crystal; symmetry; system; method; result; experimental value
Mg-Ag-Bi compound Mg2AgBi2; C2/m; -; r2SCAN+rVV10; "density 7.15 g/cm³; energy above competing phases 176 meV/atom; cohesive energy 2.41 eV/atom; states at Fermi level 0.14 per eV per atom"; -
BN; R-3m; temperature: 300; Boltzmann equation in r2SCAN+rVV10; "mean lattice thermal conductivity at 300 K by the Boltzmann equation in r2SCAN 207.31 W/(m K); mean width of the phonons, as a share of their frequency, in r2SCAN with dispersion forces at 300 K 0.5 %; share of the lattice thermal conductivity that is tunnelling between modes at 300 K by the Boltzmann equation in r2SCAN 0.14 %"; BN (zinc blende, F-43m): thermal conductivity 7.4 W/(cm K), or 740 W/(m K) (300 K, highest experimentally achieved)